| crystal | space group | method | remark | result |
|---|---|---|---|---|
| Ni$_2$H | #164 | rev-vdW-DF2 | not checked against measurements | enthalpy of formation at 298 K from solid Ni and H$_2$ gas at 1 bar (harmonic approximation) -0.005 eV/atom |
| tetragonal Mo2B | I4/mcm | optB88-vdW//rev-vdW-DF2 | not checked against measurements | ΔH$_f$(298 K), harmonic approximation -0.293 eV/atom |